DFT results

gas-phase DEA reaction AlF(OH)2 + e⁻ → Al(OH)2⁻ + F | r²SCAN-D4//ωB97X-D3(BJ) (remark: not checked against measurements) | thermodynamic energy threshold E_thr at 0 K: 5.36 eV
cubic rocksalt (B1) AlN with 4.17% lutetium substitution on the cation sublattice, zero stress, one Al46Lu2N48 special quasirandom structure (SQS) | PBEsol (remark: not checked against measurements) | lattice parameter a: 4.084 Å
In2O3 in the amorphous phase, 13 non-hydroxyl O atoms (those within 4 Å of the defect) at interstitial H (charge -1; as a hydroxyl; nearest metals In at 2.6 Å, In at 2.7 Å, In at 2.8 Å, In at 2.9 Å and In at 2.9 Å) | r2SCAN (remark: not checked against measurements; a learned potential made the glass; it may ionize in a larger cell; metals trap two of the electrons, and in HSE06 such forms are almost never as stable as charge +1; includes a lasting rearrangement of the glass; without the cell's charged background, about 0.2 eV higher per unit of positive charge) | mean O 1s ΔBE (initial state, same atoms, defective minus defect-free): 0.00 eV
wurtzite CdS, Ru_i center | DD-RSH-CAM (remark: a lower state may be missing; this method missed its lab check on levels) | PL FWHM (300 K, electron capture, initial charge +3): 0.29 eV
tetragonal Ta2Be (I4/mcm) | r2SCAN (remark: not checked against measurements) | total Fermi surface area, summed over both spins: 25.8 Å⁻² | average carrier speed at the Fermi level: 4.48 ×10⁵ m/s | N(E_F): 0.572 states/(eV atom)
Si0.5Ge0.5(100)-(2×1):H (one H per dimer atom), etch step H2O2(g) → H2O (near the surface, with no covalent bond to it) + O (on the site's neighbour Si and a further Ge), with the surface's Si-Ge parted (the first reaction of H2O2 near the Si-Si back bond of (*Ge)(*GeH)(*Si)SiH), at a site with one Si that starts bonded to Si at 2.36, Si at 2.36, Si at 2.39 and Ge at 2.41 Å, 1.22 nm² cell | r²SCAN+rVV10 (remark: one random arrangement of the alloy) | TS bond distance of the O–O bond cleaved in the reaction: 1.71 Å | lower bound on the magnitude of the TS imaginary frequency: 362 1/cm
amorphous In-Ga-Zn oxide (In:Ga:Zn = 2:2:1), O atom (bonded to 1 In, 2 Ga and 1 Zn; 3.78 Å from the defect) at interstitial H (charge +1; as a hydroxyl; nearest metals In at 2.4 Å, In at 2.6 Å, Ga at 2.7 Å, In at 3.1 Å and In at 3.3 Å) | r2SCAN (remark: not checked against measurements; a learned potential made the glass; includes a lasting rearrangement of the glass; without the cell's charged background, about 0.2 eV higher per unit of positive charge; with the core hole its sign may differ) | initial-state chemical shift of the O 1s binding energy from its mean in the defect-free film: 0.37 eV | initial-state oxygen 1s core-electron binding energy minus that of the same atom without the defect: 0.15 eV
clean MgO(100) slab, surface O atom (bonded to 4 Mg, and to B of the adsorbate; 0.5 Å above the adsorbate-free surface's top heavy atom) beside intact adsorbed BCl3, areal coverage of 0.71 per square nanometer | HSE06 ΔSCF on r²SCAN+rVV10 geometries (remark: its lab check passed, but had no case like this; a bond of the surface opens) | O 1s core-electron binding energy (CEBE) from the adsorbate-free substrate's vacuum level on a scale anchored to one measured line: 535.75 eV | O 1s CLS relative to the substrate component: 2.06 eV
single Cu impurity atom in a bond-switched amorphous SiO2 network at ordinary density, average of the lowest-energy sites of the cells | DD-PBE0 on r²SCAN geometries (remark: not checked against measurements; the glass is a bond-switching model) | ε(+2/+1) − E_v: 3.44 eV | ε(+1/−1) − E_v: 7.41 eV
gaseous TaCl3(OiPr)⁻, singlet, anion of: trichloro(isopropoxo)tantalum | B2GP-PLYP-D3(BJ)//ωB97X-D3(BJ) | electronic energy difference (triplet minus singlet): 0.21 eV
wurtzite Al0.67Sc0.33N with La on 8.33% of the cation sites, (0001) film at +2% biaxial strain, one quasi-random Al28Sc16La4N48 cell, uniform polarization reversal through the layered hexagonal structure | r²SCAN+rVV10 (remark: not checked against measurements) | transition-state energy for polarization switching, relative to the initial polar state: 194.4 meV per formula unit | energy of the switched state relative to the initial state, with the dopant sites unchanged: 11.0 meV per formula unit | P_s = ΔP/2 along the c axis: 91.8 μC/cm2
amorphous In-Ga-Zn-O (In:Ga:Zn = 2:1:1), O atom (bonded to 1 In, 1 Ga and 1 Zn; 3.78 Å from the defect) at an O vacancy (charge +2; the missing O was bonded to 1 In, 2 Ga and 1 Zn; nearest metals Ga at 2.1 Å, Ga at 2.2 Å, In at 2.7 Å, Ga at 3.0 Å and Zn at 3.1 Å) | r2SCAN (remark: not checked against measurements; a learned potential made the glass; includes a lasting rearrangement of the glass; without the cell's charged background, about 0.2 eV higher per unit of positive charge; with the core hole its sign may differ) | initial-state chemical shift of the O 1s binding energy from its mean in the defect-free film: -0.22 eV | initial-state oxygen 1s core-electron binding energy minus that of the same atom without the defect: -0.06 eV
gas-phase dissociative ionization e⁻ + AlMe(OMe)2 → Al(OMe)2 + CH3⁺ + 2 e⁻ | PBE0-D3(BJ)//ωB97X-D3(BJ) (remark: not checked against measurements) | thermodynamic energy threshold E_thr at 0 K: 13.45 eV
substitutional nitrogen impurity (N_O) in amorphous In-Ga-Zn-O of composition In:Ga:Zn = 1:4:1, charge -1, as a nitride ion, with N bonded to Ga at 1.82 Å, Ga at 1.83 Å, In at 2.12 Å | r2SCAN (remark: a learned potential made the glass) | highest harmonic vibrational frequency of the defect atoms (host fixed): 852 1/cm | Bader effective charge of that N: -1.62 e
CoSi (P213), randomly placed interstitial C atoms, 6.2 per 100 lattice sites | LDA on PBEsol geometries (remark: the interstitials may not be on their most stable site; a cell changed shape, which a film might not allow; not fully relaxed) | N(E_F): 0.35 states/(eV atom)
gaseous BiCl3, name: bismuth trichloride | B2GP-PLYP-D3(BJ)//ωB97X-D3(BJ) (remark: not checked against measurements) | vertical IP: 10.78 eV | IE_ad: 10.48 eV | vertical first electron affinity: 1.38 eV | adiabatic electron affinity (AEA): 2.32 eV | VDE (anion): 3.79 eV
trigonal Nb2N (P-31m), interstitial H diffusion, tunneling neglected, along the fastest diffusion direction, which lies in the (001) plane | PBEsol + harmonic transition-state theory on rescaled r²SCAN geometries and vibrations (remark: not checked against measurements; reaching this path from the most stable site may cost more) | common logarithm of the diffusion constant in m² s⁻¹ at 100 °C: -15.3 | common logarithm of the diffusion constant in m² s⁻¹ at 400 °C: -11.3 | common logarithm of the diffusion constant in m² s⁻¹ at 800 °C: -9.5 | activation energy for diffusion from the Arrhenius slope at 400 °C: 0.66 eV | common logarithm of the diffusion frequency factor D₀ in m²/s at 400 °C: -6.4
Pca2_1 Hf0.5Zr0.5O2 (100) slab in vacuum (6 cation layers), [001] polar axis, Hf and Zr on alternating atomic planes, H2O adsorbed on both surfaces at 4 per 26 Å² each | PBEsol on r²SCAN+rVV10 geometries (remark: not checked against measurements) | E_rel w.r.t. monoclinic P21/c bulk and H2O(g) at 0 K: -226.7 meV per cation | E(parent bulk) − E(monoclinic P21/c bulk): 55.2 meV per cation
Si-Si scission by H2O(l) (Si model cluster: SiH(OH)2-SiH3), microsolvated by 3 additional waters, in pure water, direct adduct-free channel | LC-ωPBE-D3(BJ)/SMD//B3LYP-D4 (remark: this method missed its lab check) | Gibbs free energy of the reactant complex relative to the separated reactants at 25 °C: 9.5 kJ/mol | ΔG‡ relative to separated reactants at 25 °C (TS1: Si–O forming, Si–Si breaking, H transfer): 110.1 kJ/mol | Gibbs free energy of the intermediate (bond cleaved, new group on the central atom) relative to the separated reactants at 25 °C: 86.3 kJ/mol | Gibbs free energy of the product complex relative to the separated reactants at 25 °C: -91.9 kJ/mol
gas-phase DEA reaction CrF4 + e⁻ → CrF3⁻ + F | r²SCAN-D4//ωB97X-D3(BJ) (remark: not checked against measurements) | thermodynamic energy threshold E_thr at 0 K: 2.32 eV
cubic TiC (Fm-3m), randomly distributed N_C substitutional defects, 12% of C sites, equivalent to 5.8 per 100 total lattice sites | PBEsol | shortest N–N distance: 2.97 Å | d_min(N–C): 2.99 Å | d_min(N–Ti): 2.11 Å | shortest C–C distance: 2.99 Å | d_min(C–Ti): 2.08 Å | shortest Ti–Ti distance: 3.01 Å
TiO2 in the rutile structure with Al on 1 of the Ti sites and F on 1 of the O sites in 8 formula units, lowest-energy configuration found, relaxed to zero stress, space group Cm | PBEsol (remark: not checked against measurements) | lowest optical phonon frequency at q = 0 (24-atom cell, no non-analytic correction): 63 1/cm | highest optic-mode wavenumber at the Brillouin-zone centre (cell of 24 atoms, LO–TO splitting omitted): 810 1/cm
isolated neutral Rh–Xe diatomic system, b = 0 trajectory on the lowest electronic state found, as a function of relative translational energy | scalar-relativistic LDA (remark: not checked against measurements) | distance of closest approach at 1000 eV: 0.718 Å | distance of closest approach at 3000 eV: 0.519 Å
a-InGaZnO4 at a low density of 5.53 g/cm³, Zn atom (bonded to 4 O; 3.77 Å from the defect) at an O vacancy (charge +2; the missing O was bonded to 1 Ga and 3 Zn; nearest metals Ga at 2.3 Å, Zn at 2.6 Å, Zn at 3.1 Å, Zn at 3.5 Å and Ga at 3.6 Å) | HSE06 on r²SCAN geometries (remark: such values missed their lab check; a learned potential made the glass; the sign means little, as η is near 1) | ⁶⁷Zn quadrupolar coupling constant C_Q: 24.4 MHz
Al(111) (clean surface), surface Al atom (bonded to 9 Al, and to S of the adsorbate; 0.2 Å above the adsorbate-free surface's top heavy atom) beside intact adsorbed EtSH, areal coverage of 0.91 per square nanometer | r²SCAN on r²SCAN+rVV10 geometries | ground-state Bader charge of Al: 0.38 e | final-state Bader charge of Al, including the core-hole charge: -0.91 e
tetragonal CuAl2 (I4/mcm), Mg_Cu center | r2SCAN | relaxation volume in a 192-site supercell: 13.1 Å³ | nearest defect atom–Cu distance: 2.41 Å | QTAIM charge of the Mg defect atom: 1.51 e
WF6 adsorbed on the clean Cu2O(111) surface, adsorbed without dissociation, 0.81/nm² | ωB97M-V//r²SCAN+rVV10 (remark: not checked against measurements) | E_ads (negative for stable adsorption): -1.40 eV
dissociation of adsorbed CH3OH into adsorbed CH3O and H on Ru(0001) at an EtCp precoverage of 1.9 nm⁻², 1.59 nm² of surface per periodic cell | rev-vdW-DF2 (remark: this method missed its lab check on clean surfaces' barriers) | E_a from the adsorbed reactant: 0.59 eV | reverse barrier referenced to the products adsorbed separately: 1.33 eV
amorphous HfO2 with 6.7×10¹⁴ OH/cm², reaction [C6H5N]H* + Hf(NMe2)4 → [C6H5N]Hf(NMe2)3* + HNMe2 (Hf(NMe2)4 = tetrakis(dimethylamido)hafnium) at a full inhibitor layer of aniline (bound by aniline + OH* → C6H6N* + H2O; 4.2 per nm²), A = 1.19 nm², P = 10 Pa | transition-state theory on ωB97M-V//r²SCAN+rVV10 (remark: not checked against measurements; a higher saddle may lie on the way; an unconfirmed saddle; one patch of a glass that a learned potential made; with estimated vibrations) | log10(net TOF / s⁻¹) at 150 °C, without competing reactions: -18.0 | log10(net TOF / s⁻¹) at 250 °C, without competing reactions: -15.7 | log10(net TOF / s⁻¹) at 350 °C, without competing reactions: -14.2
the gas-phase dissociative ionization e⁻ + HC3N → NCCC + H⁺ + 2 e⁻, parent molecule: cyanoacetylene | CCSD(T)//ωB97X-D3(BJ) | thermodynamic energy threshold E_thr at 0 K: 19.40 eV
amorphous In-Ga-Zn oxide (In:Ga:Zn = 3:1:2), O atom (bonded to 1 In, 1 Ga and 2 Zn at 1.90 to 2.48 Å), defect-free, quenched sample 5 | r2SCAN (remark: such values missed their lab check; a learned potential made the glass) | ¹⁷O quadrupolar coupling constant C_Q: 3.39 MHz | EFG asymmetry parameter η: 0.71
native cobalt oxide, modelled as wurtzite CoO(0001) with 5.7 bridging OH/nm², full inhibitor layer of butanethiol (bound by BuSH + OH* → C4H9S* + H2O), surface cell area 1.40 nm², 5.7 molecules nm⁻² | r²SCAN+rVV10 (remark: this method missed its lab check on layers' densities and losses) | layer-averaged reaction energy per molecule: -0.83 eV | energy change on re-adsorption of the most loosely bound inhibitor molecule: -0.90 eV